[DFT (r2SCAN)] AlMn2Ti3 in P4/mmm: compression modulus = 160 GPa